r²SCAN run on an extra Pd atom in amorphous W2C, relaxed from the largest voids, mean over sites (remark: a learned potential made the glass) finished: Bader charge of Pd (at rest) = -0.43 e, Bader volume of Pd (at rest) = 15.2 Å³, magnetic moment of Pd (at rest) = 0 μB, distance from Pd to its nearest atom (at rest) = 2.17 Å
r²SCAN run on an extra Pd atom in amorphous WSi2, relaxed from the largest voids, mean over sites (remark: a learned potential made the glass) finished: Bader charge of Pd (at the easiest hop's saddle) = -0.72 e, Bader volume of Pd (at the easiest hop's saddle) = 17.6 Å³, magnetic moment of Pd (at the easiest hop's saddle) = 0 μB, distance from Pd to its nearest atom (at the easiest hop's saddle) = 2.36 Å